DFT results

compound, symmetry, method, result
hexagonal Hf3PdCu2Al3, P-62m, r²SCAN, 3p orbital population per Al atom (occupied states) 2.5; occupied Al 3p band centre relative to EF -3.07 eV
triclinic GaH2Br5, P1, r²SCAN+rVV10, 4s orbital population per Ga atom (occupied states) 1.0; occupied Ga 4s band center relative to the valence band maximum -7.15 eV; 4p orbital population per Ga atom (occupied states) 1.6; 1s orbital population per H atom (occupied states) 0.6; occupied H 1s band center relative to the valence band maximum -4.97 eV; 4p orbital population per Br atom (occupied states) 5.2
tetragonal PdCu3Zn4, P4/mmm, r²SCAN, mean Bader charge on palladium atoms -0.63 e; mean Bader charge on copper atoms -0.13 e; mean Bader charge on zinc atoms 0.26 e
Tl2RaS2, R-3m, r²SCAN+rVV10, Vzz(Tl) -3.97 ×10²¹ V/m²; EFG asymmetry (Tl) 0.00; Vzz(Ra) -7.21 ×10²¹ V/m²; EFG asymmetry (Ra) 0.00; Vzz(S) -1.60 ×10²¹ V/m²; EFG asymmetry (S) 0.00
hexagonal LaPdAuSn, P63mc, r²SCAN, 5d orbital population per Au atom (occupied states) 9.6; occupied Au 5d band centre relative to EF -4.90 eV; 5s orbital population per Sn atom (occupied states) 1.4; occupied Sn 5s band centre relative to EF -7.59 eV; 5p orbital population per Sn atom (occupied states) 2.9; occupied Sn 5p band centre relative to EF -2.67 eV
orthorhombic La2Au3Zn5, Ibam, r²SCAN, reflectivity for light of wavelength 450 nm 54 %; reflectivity for light of wavelength 550 nm 60 %; reflectivity for light of wavelength 633 nm 66 %; reflectivity for light of wavelength 650 nm 68 %
monoclinic Y2CoRhO6, P21/c, r²SCAN+U, 2p orbital population per O atom (occupied states) 4.9; occupied O 2p band center relative to the valence band maximum -3.64 eV
orthorhombic CaGaAs, Pnma, r²SCAN, minimum gallium–arsenic bond distance d_min 2.52 Å; minimum calcium–arsenic bond distance d_min 2.97 Å
tetragonal FrKTe4, P4/mmm, r²SCAN+rVV10, mean Bader charge on francium atoms 0.77 e; mean Bader charge on potassium atoms 0.80 e; mean Bader charge on tellurium atoms -0.39 e
monoclinic Ba2CoTiO6, C2/m, r²SCAN+U, maximum spin moment within an atomic sphere 3.00 Bohr magnetons
Mg2Au8Al, Immm, r²SCAN, volume 17.6 A^3/atom
orthorhombic NbPdAl, Cmcm, r²SCAN, imaginary part of the dielectric constant due to interband transitions at 0.5 eV 89; imaginary part of the dielectric constant due to interband transitions at 0.75 eV 40; imaginary part of the dielectric constant due to interband transitions at 1 eV 29; imaginary part of the dielectric constant due to interband transitions at 1.25 eV 29; imaginary part of the dielectric constant due to interband transitions at 1.5 eV 22; imaginary part of the dielectric constant due to interband transitions at 2 eV 17
tetragonal Cu2MnZrS4, I-42m, r²SCAN, minimum copper–sulfur bond distance d_min 2.31 Å; minimum manganese–sulfur bond distance d_min 2.40 Å; minimum zirconium–sulfur bond distance d_min 2.43 Å
orthorhombic NiPd3O6, Cmmm, r²SCAN+U, volume 10.9 A^3/atom
tetragonal VNi2Ir, I-4m2, r²SCAN, C11 363 GPa; C12 225 GPa; C13 220 GPa; C33 397 GPa; C44 151 GPa; C66 190 GPa
tetragonal Tl2CaCdCl6, P4mm, r²SCAN+rVV10, computed SOC-corrected minimum direct gap 4.17 eV